{"compound": "manganese diboride", "space_group": "P6/mmm, #191", "system": "substitutional Co impurity at the Mn site (Co_Mn), substitution level 1/8", "method": "DFT (PBE)", "remark": "not the ground state", "substitutional energy [eV]": 1.16}
{"compound": "gallium tin oxide (Ga4SnO8)", "space_group": "C2/m, #12", "system": "substitutional Al impurity at the Ga site (Al_Ga) (4-fold site), substitution level 1/8", "method": "DFT (PBEsol)", "substitutional energy [eV]": -2.72}
{"compound": "titanium tantalum silicide (TiTaSi4)", "space_group": "C2, #5", "system": "substitutional Mo impurity at the Ti site (Mo_Ti), substitution level 1/5", "method": "DFT (PBEsol)", "substitutional energy [eV]": 1.42}
{"compound": "LiAg2 intermetallic", "space_group": "P-3m1, #164", "system": "substitutional Cu impurity at the Li site (Cu_Li), substitution level 1/9", "method": "DFT (PBE)", "substitutional energy [eV]": 0.44}
{"compound": "ordered Mg0.25Cd0.25Zn0.5O", "space_group": "P3m1, #156", "system": "substitutional F impurity at the O site (F_O) (next to 4 Zn), substitution level 1/16", "method": "WC", "remark": "doubtful: it includes the strain energy of another functional's geometry", "substitutional energy [eV]": -0.21}
{"compound": "SnSiGe2", "space_group": "R3m", "system": "In substituting for Sn, 1 in 7", "method": "DFT (PBE)", "remark": "doubtful: it includes the strain energy of another functional's geometry", "substitutional energy [eV]": 0.32}
{"compound": "beta-magnesium chloride", "space_group": "P-3m1, #164", "system": "substitutional Ga impurity at the Mg site (Ga_Mg), substitution level 1/9", "method": "PBE+D3(BJ)", "substitutional energy [eV]": 3.66}
{"compound": "Ti2CN", "space_group": "I41/amd, #141", "system": "substitutional As impurity at the N site (As_N), substitution level 1/8", "method": "LAK", "remark": "doubtful: it includes the strain energy of another functional's geometry", "substitutional energy [eV]": 5.53}
{"compound": "MgGa2O4", "space_group": "I41/amd", "system": "Cu substituting for Mg, 1 in 4", "method": "DFT (PBEsol)", "remark": "doubtful: it includes the strain energy of another functional's geometry", "substitutional energy [eV]": 5.21}
{"compound": "palladium ditelluride", "space_group": "Pa-3, #205", "system": "substitutional Cu impurity at the Pd site (Cu_Pd), substitution level 1/8", "method": "DFT (PBEsol)", "substitutional energy [eV]": 0.95}
{"compound": "WSeTe", "system": "In substituting for W in a sheet, 1 in 12", "method": "DFT (PBEsol)", "remark": "doubtful", "substitutional energy [eV]": 3.12}
{"compound": "PdAu2Cu5 intermetallic", "space_group": "P4/mmm, #123", "system": "substitutional Ag impurity at the Au site (Ag_Au) (next to 8 Cu and 4 Pd), substitution level 1/8", "method": "DFT (PBE)", "substitutional energy [eV]": 0.36}
{"compound": "ordered Ge0.25Si0.75", "space_group": "R3m, #160", "system": "substitutional Ga impurity at the Ge site (Ga_Ge), substitution level 1/7", "method": "DFT (PBEsol)", "remark": "doubtful: it includes the strain energy of another functional's geometry", "substitutional energy [eV]": 0.62}
{"compound": "GaAl5Sb6", "space_group": "P3m1", "system": "Zn substituting for Al (site 1 of 5), 1 in 15", "method": "DFT (LDA)", "remark": "doubtful", "substitutional energy [eV]": 0.54}
{"compound": "ordered TiGe0.5Si1.5", "space_group": "P2, #3", "system": "substitutional As impurity at the Ge site (As_Ge) (site 1 of 2), substitution level 1/6", "method": "MACE-MPA-0 (machine-learned potential)", "substitutional energy [eV]": -0.14}
{"compound": "ZrO2", "space_group": "P42/nmc", "system": "Y substituting for Zr, 1 in 8", "method": "DFT (PBEsol)", "substitutional energy [eV]": 2.18}
{"compound": "TaMoS3Se", "space_group": "P3m1, #156", "system": "substitutional Bi impurity at the S site (Bi_S) (site 1 of 3), substitution level 1/12", "method": "rev-vdW-DF2", "substitutional energy [eV]": 2.37}
{"compound": "NiRuCuAl intermetallic", "space_group": "F-43m, #216", "system": "substitutional Ga impurity at the Ni site (Ga_Ni), substitution level 1/8", "method": "DFT (PBE)", "substitutional energy [eV]": -0.75}
{"compound": "ordered Hf0.5Zr0.5N", "space_group": "P4/nmm, #129", "system": "substitutional Cl impurity at the N site (Cl_N) (next to 5 Hf and 1 Zr), substitution level 1/16", "method": "DFT (PBE)", "remark": "doubtful: it includes the strain energy of another functional's geometry", "substitutional energy [eV]": 4.81}
{"compound": "ordered Ga0.75Al0.25Sb", "space_group": "P3m1, #156", "system": "substitutional Se impurity at the Sb site (Se_Sb) (site 1 of 4), substitution level 1/16", "method": "DFT (PBEsol)", "remark": "doubtful: it includes the strain energy of another functional's geometry", "substitutional energy [eV]": -0.09}
{"compound": "TiMo7 intermetallic", "space_group": "Cmmm, #65", "system": "substitutional Nb impurity at the Ti site (Nb_Ti), substitution level 1/4", "method": "DFT (PBEsol)", "substitutional energy [eV]": 0.32}
{"compound": "titanium tantalum niobium nitride (TiTaNb2N4)", "space_group": "P3m1, #156", "system": "substitutional Zr impurity at the Ta site (Zr_Ta), substitution level 1/4", "method": "PET-MAD-S 1.6 (machine-learned potential)", "substitutional energy [eV]": -1.11}
{"compound": "half-Heusler MnCoSb", "system": "substitutional Cu impurity at the Co site (Cu_Co), substitution level 1/8", "method": "DFT (PBE)", "substitutional energy [eV]": 0.39}
{"compound": "wurtzite ZnS", "space_group": "P63mc", "system": "P substituting for S, 1 in 18", "method": "DFT (PBE)", "substitutional energy [eV]": 2.39}